Simulation summary

Calculations on the gas-phase ligand exchange SiH2Cl2 + Zn(C2H5)2 → SiH2ClCH2CH3 + Zn(C2H5)Cl with PW6B95-D3(BJ)//ωB97X-D3(BJ) (remark: not checked against measurements) yield an enthalpic barrier at 298 K from infinitely separated reactants along the singlet reaction path of 67.2 kJ/mol.
With CCSD(T)//PBE0-D3(BJ), we obtain for the gas-phase reaction Ti(NMe2)4 + NH3 → Ti(NH2)(NMe2)3 + HNMe2 (remark: not checked against measurements; the barrier from the reactants' complex may be much higher) an enthalpy of activation at 298 K (one step, relative to separated reactants) of 48.2 kJ/mol.
Calculations on the gas-phase reaction PH2(OMe) → PH3 + HCHO with PBE0-D3(BJ) (remark: not checked against measurements) yield an enthalpy of activation at 298 K (one step) of 297.0 kJ/mol and an entropy of activation at 298 K and 1 bar (one step) of -7 J/(mol K).
With PBE0-D3(BJ), we obtain for the gas-phase reaction PH2(tBu) + HF → PH2F + isobutane (remark: not checked against measurements; the barrier from the reactants' complex may be much higher) an enthalpy of activation at 298 K (one step, relative to separated reactants) of 249.6 kJ/mol and a single-step activation entropy from isolated reactants at T = 298 K, p = 1 bar of -136 J/(mol K).
With PBE0-D3(BJ)//ωB97X-D3(BJ), we obtain for the gas-phase reaction Hf(CH3O)(MeCp)2(CH3) + cyclo[NHSiH2NHSiH2] → Hf(cyclo[NSiH2NHSiH2])(CH3O)(MeCp)(CH3) + MeCpH (second reactant: a molecular model of a silazane ring of two Si; surface modeled: silicon nitride; MeCpH: 1-methylcyclopentadiene) (remark: not checked against measurements; a structure keeps a stray imaginary mode) an enthalpic barrier at 298 K from infinitely separated reactants along the singlet reaction path of 94.1 kJ/mol.
With r2SCAN-D4//ωB97M-V, we obtain for the gas-phase reaction SiClI3 → SiClI + I2 (remark: the same calculation in ωB97M-V missed its lab check on main-group barriers; the saddle lies below the separated products) an activation enthalpy at 298 K (one step) of 274.0 kJ/mol.
Calculations on the gas-phase reaction Ta(NEt)(OiPr)3 → Ta(NEt)(OH)(OiPr)2 + propene with PBE0-D3(BJ) (remark: not checked against measurements) yield an enthalpy of activation at 298 K (one step) of 247.9 kJ/mol and an entropy of activation at 298 K and 1 bar (one step) of 11 J/(mol K).
With PW6B95-D3(BJ)//ωB97X-D3(BJ), we obtain for the gas-phase protolysis Ni(tmeda)Cl2 + HCOOH → Ni(tmeda)(HCOO)Cl + HCl (tmeda: tetramethylethylenediamine) (remark: the same calculation in ωB97M-V missed its lab check on activation energies; the saddle lies below the separated products) a transition-state enthalpy relative to the separated reactants at 298 K for the triplet pathway of 4.5 kJ/mol.
With r2SCAN-D4//PBE0-D3(BJ), we obtain for the gas-phase reaction GaH2(OSiMe3) → GaH + SiMe3(OH) (remark: not checked against measurements) an enthalpy of activation at 298 K (one step) of 221.8 kJ/mol.
Calculations on the gas-phase reaction As(nPr)3 → AsH(nPr)2 + propene with ωB97M-V//PBE0-D3(BJ) (remark: not checked against measurements) yield an enthalpy of activation at 298 K (one step) of 279.0 kJ/mol, a ΔG‡ (298 K, 1 bar), one step of 276 kJ/mol, a ΔG‡ (500 K, 1 bar), one step of 274 kJ/mol and a ΔG‡ (700 K, 1 bar), one step of 270 kJ/mol.
With r2SCAN-D4//PBE0-D3(BJ), we obtain for the gas-phase reaction Zr(NMe2)4 → ZrH(NMe2)3 + MeN=CH2 (remark: not checked against measurements; the saddle lies below the separated products) an enthalpy of activation at 298 K (one step) of 167.8 kJ/mol.
With r2SCAN-D4//ωB97X-D3(BJ), we obtain for the gas-phase formation of In(SiH3)(CH3)2 and CH4 from In(CH3)3 and SiH4 by silylation (remark: not checked against measurements) an enthalpic barrier at 298 K from infinitely separated reactants along the singlet reaction path of 123.4 kJ/mol.